Computed values

clean Rh(111) surface, surface Rh atom (bonded to 9 Rh, and to S of the adsorbate; 0.1 Å above the adsorbate-free surface's top heavy atom; one of 2 alike) beside reacted BuSH (split into C4H9S (on Rh) and H (on Rh)), adsorption density 1.01 nm⁻²
functional: r²SCAN on r²SCAN+rVV10 geometries
remark: other products may be lower
ground-state partial charge on Rh from Bader analysis: 0.01 e
Bader charge on Rh in the core-hole state, including the charge of the hole: -0.10 e